Computed values

r²SCAN gives As3BiLa2Ni4 (space group P-4m2, no. 115) an atomic volume of 18.3 Å³ per atom. r²SCAN gives BaCa2(PO4)2 (space group R-3) an atomic volume of 12.6 Å³ per atom.